Calculations on LiMgSbO$_4$ in P4$_1$22, tetragonal with r2SCAN+rVV10 yield a heat of formation of -2.23 eV/atom.
With DFT (r2SCAN), we obtain for LuMg$_2$Cr$_3$S$_8$ in R-3m, rhombohedral a crystallographic density D$_x$ of 3.78 g/cm3, a signed distance to the hull of all other phases (positive above) of 37 meV/atom and an E$_{coh}$ per atom of 4.43 eV/atom.